Simulation summary

1. aluminum(001)/alumina(11−20) (corundum structure) stack: r²SCAN+rVV10 with HSE06 band edges Schottky barrier to the conduction band 2.58 eV [experiment: Al on Al2O3: Schottky barrier for electrons = 1.5 eV (film, barrier 1 of asymmetric Al-Al2O3-Al tunnel junction, tunnel current temperature dependence)]
2. Fm-3m Pb(100) on I-42m Ag2BaGeS4(001): r²SCAN+rVV10 (remark: this method failed a lab check: work of separation) work of interfacial separation 0.459 J/m²
3. gallium antimonide (100) covered by holmium: r²SCAN with HSE06 band edges (remark: this method failed a lab check: a barrier's change between two contacts on one III–V crystal; this method failed a lab check: a barrier's change between two nitrides or other such compounds on Si or Ge; 4f levels left out) Schottky barrier to the conduction band 0.148 eV, Schottky barrier to the valence band 0.390 eV
4. Ba6SbP3 [I-42d], carriers: electrons: hybrid DFT (HSE06) effective mass m* of electrons along the axis of smallest mass from the HSE06 hybrid functional 0.31 m0, effective mass m* of electrons along the axis of largest mass from the HSE06 hybrid functional 0.84 m0, assured m*_DOS,e (HSE06) 0.44 m0, electron complexity factor (HSE06) 0.8, assured n-type complexity factor calculated with the HSE06 hybrid functional 0.8, min[E_CB2(k) − E_CB1(k)] for k near the CBM (HSE06) 0.34 eV